{"compound": "one additional Ar atom incorporated in an amorphous TiN matrix", "system": "in one cell, at the most stable site, with nearby atoms Ti 2.68, Ti 2.71, N 2.76, N 2.77, Ti 2.82, Ti 2.89, N 2.93, N 2.94, N 3.06, N 3.07, Ti 3.23, Ti 3.36, Ti 3.37 Å away", "method": "DFT-r2SCAN", "remark": "a most stable site has a host atom moved to another place, and a lower one may have been missed; a learned potential made the glass", "partial charge on argon from Bader analysis [e]": -0.15, "approximate partial atomic volume of argon [Å3]": 9.0, "max. host atom displacement (N moves most) [Å]": 4.75}
{"compound": "cubic AuAl2", "space_group": "Fm-3m, No. 225", "system": "argon hopping between interstitial positions, Ar kicks out Al and occupies its site en route, highest-energy saddle for three-dimensional diffusion, (2 Au + 4 Al)-coordinated Ar, host Al displaced off-site", "method": "DFT-r2SCAN", "q_Bader(Ar) [e]": -0.09, "V_Bader(Ar) [Å3]": 19.5}